First-principles data

- amorphous oxide of In and Zn in the atomic ratio 2:1, 24 Zn atoms, defect-free, quenched sample 5: r2SCAN (remark: such values missed their lab check; a learned potential made the glass) mean absolute ⁶⁷Zn quadrupolar coupling constant C_Q over all sites 21.7 MHz, mean abs(C_Q) of ⁶⁷Zn (17 sites, Zn–O CN = 4) 22.8 MHz, mean abs(C_Q) of ⁶⁷Zn (7 sites, Zn–O CN = 5) 18.9 MHz